PtCo2W (No. 119) by r²SCAN + spin-orbit coupling → orbital moments (spins along c, W) 0.067 μB, orbital moments (spins along c, Pt) -0.002 μB, orbital moments (spins along a, W) 0.008 μB, orbital moments (spins along a, Pt) 0.017 μB
Rh5Pd2Pt5 (C2/m) by r²SCAN + spin-orbit coupling → orbital moments (spins along b, Pd) 0.018 μB, orbital moments (spins along [1 0 −0.05], Pd) 0.024 μB
VNb6Ti (No. 65) by r²SCAN + spin-orbit coupling → orbital moments (spins along b, Ti) -0.026 μB, orbital moments (spins along a, Ti) -0.025 μB, orbital moments (spins along a, V) -0.050 μB
SrMg2CoGa (P4/mmm) by r²SCAN + spin-orbit coupling → orbital moments (spins along a, Co) 0.064 μB